Compound; Space group; Functional; Calculated electronic band gap Eg with SOC included [eV]
hexagonal Ga₄Pt₆Ba; No. 187; r²SCAN; 0.00
tetragonal Bi₂InMg₉; No. 123; r²SCAN; 0.00
Sr2Pt7Al12; P-6; r²SCAN; 0.00
monoclinic RhPt₂Se₆; No. 12; r²SCAN+rVV10; 0.00
tetragonal GaNi₇Sb₂; No. 139; r²SCAN; 0.00
AgAu4Sb; Cmmm; r²SCAN; 0.00
tetragonal TaZrN; No. 129; HSE; 0.00
tetragonal SnZn₂Mg₃; No. 123; r²SCAN; 0.00
TiTa3Ga2C2; P3m1; r²SCAN; 0.00
monoclinic ordered La₃SbTe₁.₅S₀.₅; No. 12; HSE; 0.00
tetragonal SnPt₆Te₂; No. 107; HSE; 0.00
tetragonal Pt₄MnLa₂Si₃; No. 115; r²SCAN; 0.00
Ba8RhP3Cl4; R-3m; HSE; 1.84
Ti2PtAl; Immm; r²SCAN; 0.00
Ti3WIr2; P4/mmm; r²SCAN; 0.00
trigonal PuCePBr₂; No. 156; r²SCAN+rVV10; 0.00
K2Pd2US4; C2/m; r²SCAN; 0.00
tetragonal Pt₉V₂Ti; No. 123; r²SCAN; 0.00
cubic NpKB₁₂; No. 225; r²SCAN; 0.00
monoclinic ZrPuK₂S₄; No. 10; r²SCAN; 0.00
monoclinic ordered Cu₂Hg₀.₆Zn₀.₄SnS₄; No. 5; HSE; 0.86
tetragonal Sn₂MoNb₅; No. 115; r²SCAN; 0.00
cubic AlPtFeHf; No. 216; r²SCAN; 0.00
tetragonal Ni₂UAs₂; No. 129; r²SCAN; 0.00